First-principles data

single Na impurity atom in fluorosilicate glass (FSG) (SiOF) with 7% F, q = +1, cell-to-cell mean by PBEsol on r2SCAN geometries (remark: not checked against measurements; the glass is a bond-switching model) → diffusion barrier for 10 Å of travel starting at the global-minimum site 0.43 eV
Cs interstitial in a-Si3N4, q = +1, cell-to-cell mean by r2SCAN meta-GGA (remark: not checked against measurements; a learned potential made the glass; the guest binds to a flaw of the glass in some cells; a lower path may be missing) → diffusion barrier for 10 Å of travel starting at the global-minimum site 8.06 eV
Cu interstitial in a-Y2Si2O7, q = 0, cell-to-cell mean by DD-PBE0 on r2SCAN geometries (remark: not checked against measurements; a learned potential made the glass; charge or spin leaves the guest in some cells; a saddle is unconfirmed) → diffusion barrier for 10 Å of travel starting at the global-minimum site 1.50 eV
an extra Pb atom in amorphous Si3N4, charge 0, mean over cells by r2SCAN meta-GGA (remark: not checked against measurements; a learned potential made the glass; the guest binds to a flaw of the glass in some cells; a lower path may be missing) → diffusion barrier for 10 Å of travel starting at the global-minimum site 7.03 eV
interstitial Be solute atom in hydrogenated amorphous silicon carbonitride SiCN:H (39% H), q = 0, cell-to-cell mean by r2SCAN+rVV10 on r2SCAN geometries (remark: not checked against measurements; the glass is a bond-switching model; a lower path may be missing) → diffusion barrier for 10 Å of travel starting at the global-minimum site 3.69 eV
an extra Li atom in hydrogenated amorphous carbon (a-C:H) with 36% H, charge 0, mean over cells by DD-PBE0 on r2SCAN geometries (remark: not checked against measurements; the glass is a bond-switching model; charge or spin leaves the guest in some cells) → diffusion barrier for 10 Å of travel starting at the global-minimum site 1.42 eV
an extra Sn atom in fluorosilicate glass (SiOF) with 7% F, charge +1, mean over cells by HSE06 on r2SCAN geometries (remark: not checked against measurements; the glass is a bond-switching model; a lower path may be missing) → diffusion barrier for 10 Å of travel starting at the global-minimum site 1.11 eV
an extra Sb atom in fluorosilicate glass (SiOF) with 7% F, charge 0, mean over cells by DD-PBE0 on r2SCAN geometries (remark: not checked against measurements; the glass is a bond-switching model) → diffusion barrier for 10 Å of travel starting at the global-minimum site 2.04 eV
Zn interstitial in a-Al3O3N, q = +2, cell-to-cell mean by r2SCAN meta-GGA (remark: not checked against measurements; a learned potential made the glass; a lower path may be missing) → diffusion barrier for 10 Å of travel starting at the global-minimum site 2.70 eV
In_i in a-SiOCN:H (11% H), q = +1, cell-to-cell mean by HSE06 on r2SCAN geometries (remark: not checked against measurements; the glass is a bond-switching model) → diffusion barrier for 10 Å of travel starting at the global-minimum site 1.22 eV
Li interstitial in a-Si4O5N2, q = +1, cell-to-cell mean by r2SCAN meta-GGA (remark: not checked against measurements; a learned potential made the glass) → diffusion barrier for 10 Å of travel starting at the global-minimum site 0.69 eV
interstitial Al solute atom in hydrogenated amorphous silicon carbonitride SiCN:H (21% H), q = 0, cell-to-cell mean by PBEsol on r2SCAN geometries (remark: not checked against measurements; the glass is a bond-switching model; the guest binds to a flaw of the glass in some cells; charge or spin leaves the guest in some cells; a lower path may be missing) → diffusion barrier for 10 Å of travel starting at the global-minimum site 4.97 eV